Within rev-vdW-DF2, CuP2 [P21/c] is found to have a d_min(Cu-Cu) of 2.467 Å, a closest Cu-P contact of 2.261 Å and a d_min(P-P) of 2.213 Å.
Within r²SCAN, the Σ35 (513)[11-2] symmetric tilt grain boundary in fcc Cu is found to have a min. Cu-Cu interatomic distance, d_min of 2.34 Å.